First-principles data

1. V_O in a-In2O3, 180-atom cell, configuration 7: HISS + transition-state theory with r2SCAN prefactors (remark: a learned potential made the glass; not checked against measurements; corrected for the glass's own relaxation) log₁₀(D₀ / cm² s⁻¹) for charge state +2, 100–400 °C -0.4